DFT results

compound & space group & system & theory & average DOS within approximately ±0.4 eV of the Fermi level [states/eV per atom] \\
\hline
ordered Ta$_{0.5}$Nb$_{0.5}$W$_2$Mo & P-4m2 & neutral Ta vacancy defect, supercell size: 32 atoms & r2SCAN & 0.559 \\
CaAg$_5$In & I-4m2 & neutral Ca vacancy defect, supercell size: 28 atoms & PBEsol & 0.343 \\
Ta$_2$Nb$_3$C$_4$ & C2/m & neutral Nb-on-Ta antisite defect, supercell size: 27 atoms & PBEsol & 0.327 \\
MgSc$_5$Pt$_4$ & P4/mmm & neutral Mg-on-Sc antisite defect (site 1 of 3), supercell size: 40 atoms & vdW-DF2 & 0.776 \\